First-principles data

According to PBEsol, a (100) slab of Zn<sub>3</sub>Cu<sub>2</sub> (Fdd2) (6.5-Å-thick slab) (remark: doubtful: the cells may differ in a second way, such as a distortion that only some of them made, so their differences needn't come from the stated change) has a surface energy of 1.11 J/m2. According to r2SCAN, a (001) slab of In<sub>2</sub>RhLa (Cmcm) (7.9-Å-thick slab) has a surface energy of 1.17 J/m2. At the SevenNet-0 (machine-learned potential) level, a (101) slab of Zn<sub>4</sub>Cu<sub>5</sub>Ag (P4/mmm) (8.6-Å-thick slab) shows a surface energy of 1.26 J/m2. According to r²SCAN+SOC, a (101) slab of CaSr<sub>4</sub>Ba (P4/mmm) (13.3-Å-thick slab) (remark: doubtful: it includes the strain energy of another functional's geometry) has a surface energy of 0.42 J/m2. According to r2SCAN, a (10-10) slab of AlCu<sub>2</sub>Ca (P6<sub>3</sub>/mmc) (7.3-Å-thick slab) has a surface energy of 1.45 J/m2. According to r²SCAN+rVV10, a (001) slab of Ni<sub>2</sub>Pt<sub>2</sub>CoMn (P2/m) (12.7-Å-thick slab) (remark: doubtful: it includes the strain energy of another functional's geometry) has a surface energy of 1.74 J/m2. According to BEEF-vdW, the (10-11) surface of Ir3Rh3Pt (R-3) (11.2 Å film) (remark: doubtful: it includes the strain energy of another functional's geometry) has a surface energy of 2.49 J/m2. According to r2SCAN, a (11-20) slab of SnCuSb (P3m1) (6.1-Å-thick slab) has a surface energy of 0.48 J/m2. According to r2SCAN, a (100) slab of In<sub>3</sub>AsSSe<sub>2</sub> (Pmn2<sub>1</sub>) (10.3-Å-thick slab) has a surface energy of 0.43 J/m2. According to r2SCAN, a (11-20) slab of CuCo<sub>2</sub>Ti<sub>3</sub> (P-3m1) (8.4-Å-thick slab) (remark: doubtful) has a surface energy of 2.10 J/m2. According to r2SCAN, a (101) slab of Sc<sub>2</sub>As (P4/nmm) (13.9-Å-thick slab) has a surface energy of 1.66 J/m2. According to SevenNet-l3i5 (machine-learned potential), the (101) surface of VCr4Al (P4/mmm) (10.9 Å film) has a surface energy of 3.05 J/m2.